Calculations on hcp Gd (P63/mmc) with DFT-r2SCAN yield a net spin moment of 7.9 μB/atom. Experiment gives it a saturation moment per atom of 7.63 μB (0 K).

With DFT-PBEsol, we obtain for orthorhombic Ni6NbZr (Pmm2) a net spin moment of 0.0 μB/atom.

Calculations on rhombohedral AlSiP (R3m) with DFT-r2SCAN yield a net spin moment of 0.0 μB/atom.

Calculations on tetragonal PbCa3Se4 (I4/mmm) with r²SCAN+rVV10 yield a net spin moment of 0.0 μB/atom.

With DFT-r2SCAN, we obtain for LiPt3Cu (P3m1) a net spin moment of 0.0 μB/atom.

With DFT-r2SCAN, we obtain for BaCa2Ru2O7 (Cmc21) (remark: the magnetic order is undecided) a net spin moment of 0.3 μB/atom.

With DFT-r2SCAN, we obtain for rhombohedral Hg4Zr5C2N2 (R-3m) a net spin moment of 0.0 μB/atom.

Calculations on beta-hafnium molybdate (C2/c) with DFT-r2SCAN yield a net spin moment of 0.0 μB/atom.

Calculations on orthorhombic HgCuTeBr (Pmma) with HSE06+D3 yield a net spin moment of 0.0 μB/atom.

Calculations on orthorhombic MoTaB (Fmmm) with DFT-r2SCAN yield a net spin moment of 0.0 μB/atom.

Calculations on tetragonal Al44LaSi15 (P4/m) with DFT-r2SCAN yield a net spin moment of 0.0 μB/atom.

With r²SCAN+rVV10, we obtain for rhombohedral ReSb5O28S4 (R3) a net spin moment of 0.0 μB/atom.